[ωB97X-D3(BJ)] gas-phase reaction WOCl4 + HI → WOCl3I + HCl: S(TS) − S(separated reactants) at 298 K and 1 bar on the singlet spin surface = -146.9 J/(mol K), zero-point energy of the singlet transition state relative to the separated reactants = -1.6 kJ mol⁻¹
[B2GP-PLYP-D3(BJ)//ωB97X-D3(BJ)] gaseous OsS3, name: osmium trisulfide (remark: not checked against measurements): IP_vert = 9.74 eV, electron affinity (vertical) = 2.17 eV, EA_adiab = 2.38 eV, vertical detachment energy of the anion = 2.33 eV
[r2SCAN+rVV10] antiparallel bilayer of SnS2 with its upper layer shifted 1/6 of the cell's long diagonal from AbC CbA stacking, at +4% biaxial strain, sites lettered from the bottom, anions in capitals, AbC AcB is at 1/3 (remark: not checked against measurements): E − E(AbC AcB) = 60.91 meV per unit cell, interlayer separation measured between the facing planes of atoms = 3.483 Å, Δφ (electrostatic potential in vacuum, above minus below) = 1.3 mV
[HSE06] a C dangling bond (backed by three Si) with B in place of the C near the interface of SiO2 on the polar faces of 4H-SiC, 0.9 Å into the 4H-SiC from interface 2, the C face, (000-1), of 4H-SiC against SiO2 (remark: one site in one model; this method missed its lab check): A_iso(11B) of the atom with the highest spin population, q = -1 = 154.2 MHz
[RPBE] Ni at the Σ5 (310)[001] symmetric tilt grain boundary in fcc Cu, one solute atom per 0.81 nm² (remark: the same calculation in r2SCAN missed its lab check): minimum segregation energy over all sites, relative to a substitutional site in bulk Cu (negative if bound) = 0.00 eV
[r2SCAN+rVV10] one Au atom on free-standing monolayer 1H-MoS2 with O in place of both S atoms of one column, where it lands, in a periodic sheet of 81 atoms: absolute HOMO level on the vacuum scale, atom side = -5.32 eV, lowest unoccupied level relative to vacuum on the atom side = -4.73 eV
[RPBE//rev-vdW-DF2] reaction Ni(Me-amd)2* → Ni(CH3NC(CH3)NCH2)(Me-amd)* + H* on Ni-terminated δ-Ni2Si(100) (axes b < a < c), Me-amd: N,N'-dimethylacetamidinate: transition-state energy relative to the adsorbed reactant = 0.98 eV, ETS − E(gas-phase reactant) = -0.93 eV
[r2SCAN+rVV10] bare buckled-dimer Si(100), p(2×2) cell, following HBr adsorption to 6.8 × 10¹⁴ molecules cm⁻², removal of one surface atom as SiBr2(g), 1.18 nm² cell (remark: not checked against measurements; a rebuilt layer, which a real surface needn't reach; an upper bound): removal energy at the easiest site found, with any ligands taken from the surface = 1.86 eV
[RPBE on rescaled r2SCAN geometries] RuSi [Pm-3m], Cl trapped at a vacancy of Si (remark: not checked against measurements; the small cell strains the interstitial, raising its energy): common logarithm of the vacancy content per matrix atom that puts half of the Cl in Cl–vacancy complexes at 100 °C = -65.9, common logarithm of the vacancy content per matrix atom that puts half of the Cl in Cl–vacancy complexes at 400 °C = -36.6, common logarithm of the vacancy content per matrix atom that puts half of the Cl in Cl–vacancy complexes at 800 °C = -23.1
[r2SCAN ΔSCF] alpha-quartz silica, arsenic at the silicon position next to a missing oxygen atom, charge -1, atom: Si with 3 O at 1.65 to 1.68 Å and 1 As at 2.60 Å, 1.6 Å from the defect (remark: such values missed their lab check; the frozen core may make Si's shifts 10 to 20% too large): change in silicon 2p binding energy from its perfect-crystal value = -2.74 eV, initial-state Si 2p binding-energy shift with respect to the pristine crystal = -1.85 eV, final-state contribution to the Si 2p core-level shift relative to the perfect crystal = -0.89 eV
[ωB97M-V//ωB97X-D3(BJ)] the gas-phase dissociative ionization e⁻ + MoOCl(OEt) → MoOCl⁺ + OEt + 2 e⁻ (remark: not checked against measurements; a structure keeps a stray imaginary mode): thermochemical threshold at 0 K = 12.33 eV
[LDA] polar orthorhombic (Pca21) Hf0.5Zr0.5O2 with Ge on 6.25% of the cation sites, clamped to the polar phase's (001) plane at -1% biaxial strain, in its own lowest orientation, one quasi-random Hf15Zr15Ge2O64 cell (remark: not checked against measurements): energy relative to the polar orthorhombic Pca2_1 film = 0.0 meV per formula unit
[r²SCAN] polar orthorhombic (Pca21) HfO2 with Sn on 12.5% of the cation sites, stress-free, one quasi-random Hf28Sn4O64 cell (remark: not checked against measurements): average high-frequency dielectric constant ε∞ = 4.68
[HSE06] beta-Ga2O3 [C2/m], Rh on Ga's site, on the 4i site with 6 O neighbours at a mean 2.00 Å (remark: the carriers may be the host's own; a charge may not be stable): highest stable charge q = 2 e
[rev-vdW-DF2] bare Ta(110) substrate, ordered monolayer of the phosphonic acid C6H7O3P (R-PO(OH)2 → RPO3H* + ½ H2, R = phenyl), 5.21 molecules per nm², 2 per cell (remark: not checked against measurements): work function of the bare surface = 5.02 eV
[RPBE on r2SCAN+rVV10 geometries] one Ag atom on free-standing monolayer 1H-WS2 with two neighbouring empty S columns (remark: not checked against measurements): energy barrier for passing through the monolayer from the landing site = 3.95 eV